DFT results

| Compound | System | Functional | Remark | Activation barrier relative to the adsorbed reactant [eV] |
|---|---|---|---|---|
| reaction Ti(N(CH3)2)2(Cp)* → Ti(N(CH3)2)2* + (Cp)* on Al-terminated γ-TiAl(110) | - | rev-vdW-DF2 | this method missed its lab check; the saddle has no imaginary mode on a rigid slab; DFT didn't follow the whole path | 1.42 |
| the reaction Ru(cyclo[CCHCHCHCHCH])(chd)* → Ru(chd)* + cyclo[CCHCHCHCHCH]* on Ru/Si-terminated CsCl-type RuSi(110) | chd: 1,3-cyclohexadiene | rev-vdW-DF2 | this method missed its lab check | 0.87 |
| elementary step CHC(O)CHC(C)O* + * → CC(O)CHC(C)O* + H* on Mo(111) | - | optB88-vdW//rev-vdW-DF2 | the same calculation in rev-vdW-DF2 missed its lab check | 1.04 |
| loss of one H atom from adsorbed Hf(NH2)Br to the Hf/N-terminated HfN(100) surface, leaving Hf(NH)Br* and H* | - | rev-vdW-DF2 | this method missed its lab check; the program warned about an electronic state; the barrier may be too low, as DFT didn't follow the whole path | 0.79 |